DFT results

Calculations on triclinic C$_{9}$H$_{13}$N$_{3}$O$_{4}$ [P$\bar{1}$] with r²SCAN+rVV10 yield a N 2p orbital occupancy per atom of 3.8 and a normalized first moment of the occupied N 2p projected density of states about the VBM of -5.19 eV.

Calculations on orthorhombic Fe$_{3}$Co$_{5}$ intermetallic [Cmmm] with r2SCAN meta-GGA yield an unscreened plasma energy of the conduction electrons of 7.39 eV, a minimum principal-axis bare plasma energy ħω_p,min of 7.23 eV, a lowest bulk plasmon energy of 8.81 eV, a localised surface plasmon Q factor (−ε$_{1}$/ε$_{2}$) for 633 nm light of 0.03, a fraction of incident sunlight absorbed by an opaque specimen of 35 % and a visible transmittance T$_{vis}$ at a film thickness of 10 nm of 25 %.

Calculations on NbFeNiRu [Pmmm] with r2SCAN meta-GGA yield an elastic constant C$_{44}$ of 120 GPa, an elastic constant C$_{55}$ of 127 GPa and an elastic constant C$_{66}$ of 132 GPa.

Calculations on Ca2Pd2Ge3 [Cmcm] with r2SCAN meta-GGA yield an enthalpy of formation of -0.7 eV per atom.

With r2SCAN meta-GGA, we obtain for tetragonal ordered Hf$_{3}$In$_{0.5}$Ga$_{0.5}$ [P4/mmm] a reflectance at a wavelength of 450 nm of 54 %, a reflectance at a wavelength of 550 nm of 58 %, a reflectance at a wavelength of 633 nm of 65 % and a reflectance at a wavelength of 650 nm of 64 %.

Calculations on monoclinic ScAg$_{8}$In$_{2}$ intermetallic [C2/m] with r2SCAN meta-GGA yield an average Bader charge of Sc of 1.61 e, an average Bader charge of Ag of -0.29 e and an average Bader charge of In of 0.35 e.

With r2SCAN meta-GGA, we obtain for ScTaRu [I4/mmm] an unscreened plasma energy of the conduction electrons of 2.90 eV, a minimum principal-axis bare plasma energy ħω_p,min of 1.53 eV, a lowest bulk plasmon energy of 11.39 eV, a fraction of incident sunlight absorbed by an opaque specimen of 46 %, a visible transmittance T$_{vis}$ at a film thickness of 10 nm of 19 % and a bandwidth of hyperbolic dispersion of 0.00 eV.

Calculations on monoclinic CaCuF$_{5}$ (calcium copper fluoride) [C2/c] with r2SCAN meta-GGA yield an elastic constant C$_{46}$ of -12.7 GPa.